compound & symmetry & case & theory & remark & result \\
\hline
Mg3ZnS4 & P-43m & self-trapped hole & DFT (r2SCAN) & no self-trapped carrier was found & trapping energy 0.00 eV \\
columbite-type MgV2O6 & Pbcn & Al on Mg's site & r2SCAN with HSE06 band edges & further charges may be stable & unpaired electrons (charge +1) 0.00; unpaired electrons (charge 0) 1 \\
elemental silicon (Si) & - & S$_{Si}$–Ge$_{Si}$ pair & hybrid DFT (HSE06) & - & transition level above valence band (+2/+1) 0.52 eV; transition level below conduction band (+2/+1) 0.63 eV; transition level above valence band (+1/0) 0.96 eV; transition level below conduction band (+1/0) 0.19 eV \\
kappa-aluminium oxide & - & point defect S$_{O}$, 4a (0.02, 0.82, 0.13) & r2SCAN with HSE06 band edges & further charges may be stable & unpaired electrons (charge +4) 0.00; unpaired electrons (charge +2) 0.00; unpaired electrons (charge +1) 1; unpaired electrons (charge 0) 0.00 \\
Cu2InAlSe3S & P1 & (010) surface, ending in Se over In and, on the other side, ending in Cu over Se & DFT (r2SCAN) & - & mean surface energy 0.45 J/m²; mean tensile surface stress averaged over directions 0.0 N/m \\
tetragonal lithium calcium germanate (Li$_{2}$CaGeO$_{4}$) & I$\bar{4}$2m, No. 121 & (1 0 1)-oriented surface, a half layer of Ca termination above O, from the bulk band edges & hybrid DFT (HSE06) & - & ionization potential 5.96 eV \\
FeCoGe4 & Cmmm & (110) surface, ending in half a plane of Co over Ge & DFT (r2SCAN) & - & surface energy 1.77 J/m² \\
orthorhombic Rb$_{2}$AgTaS$_{4}$ & Fddd, No. 70 & point defect V$_{S}^{0}$, S-rich & r2SCAN+rVV10 & - & unrelaxed formation energy 4.04 eV; change of net moment 0.0 μB \\
monoclinic YAl$_{7}$N$_{8}$ & Cm, No. 8 & point defect Mg$_{Y}$, defect formation energy minimized over growth conditions & r2SCAN with HSE06 band edges & further charges may be stable; Its formation energy is below zero at every Fermi level, so either the crystal takes up this defect in bulk, or a competing phase that would limit it isn't listed & formation energy with Fermi level at valence band top (charge 0) -0.21 eV; formation energy with Fermi level at valence band top (charge -1) 0.68 eV \\
L12 HoAl$_{3}$ & - & (1 1 1)-oriented surface, HoAl$_{3}$ termination above HoAl$_{3}$ & DFT (r2SCAN) & - & surface energy 1.35 J/m² \\
triclinic Li$_{8}$Nb$_{2}$O$_{9}$ & P$\bar{1}$, No. 2 & point defect V$_{Li}$, site multiplicity 2, Wyckoff letter i, coordinates 0.45, 0.12, 0.26 & r2SCAN with HSE06 band edges & - & zero phonon line (electron capture at charge 0) 3.48 eV; relaxation energy (electron capture at charge 0) 1.66 eV; mean phonon energy (electron capture at charge 0) 62 meV; lower bound on the Huang Rhys factor (electron capture at charge 0) 26.9; classical barrier to nonradiative capture (electron capture at charge 0) 0.50 eV; emission peak if radiative (electron capture at charge 0) 1.82 eV \\
monoclinic ordered In$_{0.25}$Al$_{0.75}$N & Cm, No. 8 & (1 0 $\bar{1}$)-oriented surface, N termination above 2 Al, N and InAlN$_{2}$ and, on the other side, InAlN$_{2}$ termination above N & DFT (r2SCAN) & - & mean surface energy 1.89 J/m²; filled surface states above valence top 0.89 eV; empty surface states below conduction bottom 1.13 eV; mean tensile surface stress averaged over directions -0.9 N/m \\